Computed values

CaPt$_{3}$O$_{6}$ (Cmmm) was studied in r2SCAN meta-GGA, where its B$_{0}$ equals 208 GPa.

Within r2SCAN+rVV10, SeO$_{2}$ (selenium(IV) oxide) (P2$_{1}$) is found to have a B$_{0}$ of 24 GPa.

Within r2SCAN+rVV10, MoSeCl (P$\bar{1}$) is found to have a B$_{0}$ of 42 GPa.

Within r2SCAN meta-GGA, Mg$_{5}$PtIn (P4/mmm) is found to have a B$_{0}$ of 57 GPa.

Within DFT (PBEsol), La$_{3}$Pd$_{20}$Ge$_{6}$ (Fm$\bar{3}$m) is found to have a B$_{0}$ of 155 GPa.

Within r2SCAN+rVV10, MgSr4SiTe2Se (P4/nmm) is found to have a B$_{0}$ of 41 GPa.

Ra$_{2}$SnO$_{4}$ (I4/mmm) was studied in r2SCAN meta-GGA, where its B$_{0}$ equals 99 GPa.

Within r2SCAN meta-GGA, Ca$_{3}$MgO$_{4}$ (I$\bar{4}$3m) is found to have a B$_{0}$ of 125 GPa.

Ni$_{3}$In$_{2}$Sb (P$\bar{3}$m1) was studied in r2SCAN meta-GGA, where its B$_{0}$ equals 118 GPa.

CsPr$_{3}$Ru$_{6}$Ir$_{2}$Si$_{6}$Sb$_{2}$ (P$\bar{4}$m2) was studied in r2SCAN meta-GGA, where its B$_{0}$ equals 84 GPa.

Ba$_{15}$Sc$_{16}$Ir$_{4}$O$_{45}$ (C2/m) was studied in r2SCAN meta-GGA, where its B$_{0}$ equals 136 GPa.

Within r2SCAN meta-GGA, MgHfSe$_{3}$ (R$\bar{3}$) is found to have a B$_{0}$ of 66 GPa.